- CHF3 adsorbed on fluorinated bixbyite In2O3(111), with 3.4 bridging F per nm², coverage 0.56 per nm², intact: HSE06-D3//r2SCAN+rVV10 (remark: not checked against measurements) adsorption energy, negative when adsorption is favourable -0.44 eV
- GaMe3 adsorbed on Ge(111), with one Cl on each top Ge atom, molecular adsorption, coverage 0.80 nm⁻²: r2SCAN+rVV10 (remark: not checked against measurements) adsorption energy, negative when adsorption is favourable -0.37 eV
- Al(C2H5)2(acac) adsorbed on Al-terminated Ni2Al3(10-11), acac: acetylacetonate: r2SCAN+rVV10//rev-vdW-DF2 (remark: the same calculation in rev-vdW-DF2 missed its lab check) surface binding energy of the adsorbate, E_b (negative if bound) -2.98 eV, formation energy ΔE_f with respect to solid aluminum and gaseous CH4, H2O and H2 4.16 eV
- acetic acid adsorbed on clean Ru(10-10), molecular adsorption, coverage 1.09 nm⁻²: rev-vdW-DF2 (remark: the same calculation in r2SCAN+rVV10 missed its lab check) adsorption energy, negative when adsorption is favourable -1.10 eV
- HCOOH adsorbed on Mo(110) precovered with 2.7 N(CH3)2 per nm², 1.12 nm² cell: RPBE//rev-vdW-DF2 (remark: the same calculation in rev-vdW-DF2 missed its lab check on clean surfaces) surface binding energy of the adsorbate, E_b (negative if bound) -0.43 eV, change in adsorption energy relative to the clean surface (positive = weaker binding) 0.24 eV
- adsorbed B2H6 on Si(111):Cl with every surface Si site bearing one Cl, molecular adsorption, coverage 0.87 nm⁻²: ωB97M-V//r2SCAN+rVV10 (remark: not checked against measurements) adsorption energy, negative when adsorption is favourable -0.21 eV
- RuO4 adsorbed on bare Cu(100), coverage 0.99 per nm², intact: vdW-DF2 (remark: the same calculation in r2SCAN+rVV10 missed its lab check) adsorption energy, negative when adsorption is favourable -2.39 eV
- O2 adsorbed on GaN(0001) with 3/4 of the surface Ga atoms capped by H, molecular adsorption, coverage 0.95 nm⁻²: HSE06-D3//r2SCAN+rVV10 (remark: not checked against measurements; the slab has an unscreened polarization field; at best metastable, as a reacted form is lower in r2SCAN+rVV10) adsorption energy, negative when adsorption is favourable -0.23 eV
- atomic Cl adsorbed on Si-terminated CoSi2(111) precovered with 3.4 (EtCp) per nm², 1.49 nm² of surface per periodic cell: rev-vdW-DF2 (remark: this method missed its lab check on clean surfaces; the layer rearranges into a lower form than its reference) surface binding energy of the adsorbate, E_b (negative if bound) -2.93 eV
- CH3Cl on aluminum-terminated D0₂₃-structured ZrAl3(110): RPBE//rev-vdW-DF2 (remark: the same calculation in rev-vdW-DF2 missed its lab check) surface binding energy of the adsorbate, E_b (negative if bound) 0.01 eV, formation energy taking CH4(g), HCl(g) and H2(g) as reference states 0.95 eV
- MoO2Cl2 adsorbed on Si-terminated Mo3Si(110) precovered with 5.9 I per nm², 1.35 nm² cell: rev-vdW-DF2 (remark: this method missed its lab check on clean surfaces) surface binding energy of the adsorbate, E_b (negative if bound) -0.66 eV
- Ti(CH3)Cl3 adsorbed on Al-terminated Al3Ti(110) precovered with 10.7 C per nm², 1.4 nm² cell: r2SCAN+rVV10//rev-vdW-DF2 (remark: the same calculation in rev-vdW-DF2 missed its lab check on clean surfaces; the surface itself rearranges; the layer rearranges into a lower form than its reference; an adsorbed state may be short-lived; it may split as it lands; may include a further rebuilding of the surface) surface binding energy of the adsorbate, E_b (negative if bound) -4.37 eV, change in adsorption energy relative to the clean surface (positive = weaker binding) -2.03 eV
- HCN* on Al/Co-terminated CoAl(110) precovered with 3.3 AlCl/nm², 0.91 nm² of surface per periodic cell: optB88-vdW//rev-vdW-DF2 (remark: the same calculation in rev-vdW-DF2 missed its lab check on clean surfaces) surface binding energy of the adsorbate, E_b (negative if bound) -2.43 eV, change in adsorption energy relative to the clean surface (positive = weaker binding) -0.26 eV
- SiH4 on the Co/Si-terminated (100) facet of CoSi after preadsorption of 1.9 Cp rings per nm², 1.56 nm² of surface per periodic cell: RPBE//rev-vdW-DF2 (remark: the same calculation in rev-vdW-DF2 missed its lab check on clean surfaces) surface binding energy of the adsorbate, E_b (negative if bound) -0.59 eV
- SiH(NMe2)3 adsorbed on a free monolayer of WS2, molecular adsorption, coverage 0.72 nm⁻²: r2SCAN+rVV10 (remark: not checked against measurements) adsorption energy, negative when adsorption is favourable -0.59 eV
- N2H4 adsorbed on bare Ti-terminated TiN(111), molecular adsorption, coverage 1.08 nm⁻²: vdW-DF2 (remark: the same calculation in r2SCAN+rVV10 missed its lab check; at best metastable, as a reacted form is lower in r2SCAN+rVV10) adsorption energy, negative when adsorption is favourable -1.43 eV
- Cl adatom on Ni/Si-terminated NiSi(111) with 1.7 CH2CHCH2 per nm² preadsorbed, 1.16 nm² of surface per periodic cell: r2SCAN+rVV10//rev-vdW-DF2 (remark: the same calculation in rev-vdW-DF2 missed its lab check on clean surfaces) surface binding energy of the adsorbate, E_b (negative if bound) -4.05 eV, change in adsorption energy relative to the clean surface (positive = weaker binding) -0.07 eV
- CH4 on Rh(100): r2SCAN+rVV10//rev-vdW-DF2 (remark: the same calculation in rev-vdW-DF2 missed its lab check) surface binding energy of the adsorbate, E_b (negative if bound) -0.22 eV
- HBr-adsorbed slab of hydroxylated tetragonal SrTiO3(001), SrO-ended, with 3.3/nm² OH bridging pairs of Sr and 3.3/nm² lattice OH, molecular adsorption, coverage 0.83 nm⁻²: r2SCAN+rVV10 (remark: not checked against measurements; the real surface's reconstruction is left out; the surface is metastable, as it has a lower form; at best metastable, as a reacted form is lower in r2SCAN+rVV10) adsorption energy, negative when adsorption is favourable -0.40 eV
- Al(N(CH3)2)3 adsorbed on Al/Sc-terminated Al3Sc(111) precovered with 10.3 Sc per nm², 2.03 nm² of surface per periodic cell: r2SCAN+rVV10//rev-vdW-DF2 (remark: the same calculation in rev-vdW-DF2 missed its lab check on clean surfaces; the surface itself rearranges; may include the slab's own magnetism) surface binding energy of the adsorbate, E_b (negative if bound) -4.16 eV, change in adsorption energy relative to the clean surface (positive = weaker binding) -2.03 eV
- CO2 adsorbed on bare Al(111), coverage 0.91 per nm², intact: vdW-DF2 (remark: the same calculation in r2SCAN+rVV10 missed its lab check; the slab relaxes otherwise than in r2SCAN+rVV10; at best metastable, as a reacted form is lower in r2SCAN+rVV10) adsorption energy, negative when adsorption is favourable -0.73 eV
- SiH(NMe2)3 adsorbed on W(110), with half a layer of O in threefold hollows (2×1), molecular adsorption, coverage 0.88 nm⁻²: rev-vdW-DF2 (remark: not checked against measurements; at best metastable, as a reacted form is lower in r2SCAN+rVV10) adsorption energy, negative when adsorption is favourable -1.04 eV
- CH4 on an otherwise clean Nb(110) surface, molecular adsorption, coverage 0.81 nm⁻²: rev-vdW-DF2 (remark: the same calculation in r2SCAN+rVV10 missed its lab check) adsorption energy, negative when adsorption is favourable -0.11 eV
- octafluorocyclobutane adsorbed on amorphous HfO2 with 6.7 F per nm², molecular adsorption, coverage 0.84 nm⁻²: HSE06-D3//r2SCAN+rVV10 (remark: not checked against measurements; one small patch, and a learned potential made the glass; the surface is metastable, as it has a lower form) adsorption energy, negative when adsorption is favourable -0.56 eV